Calculated properties

With LAK on r2SCAN geometries, we obtain for an In atom (bonded to 5 O; 3.99 Å from the defect) at an O vacancy (charge +2; the missing O was bonded to 2 In, 1 Ga and 1 Zn; nearest metals In at 2.3 Å, Zn at 2.4 Å, In at 2.5 Å, Ga at 2.8 Å and Zn at 3.3 Å) in non-crystalline InGaZnO4 (remark: such values missed their lab check, which had only other elements; a learned potential made the glass) a quadrupole coupling C_Q of ¹¹⁵In of -162 MHz.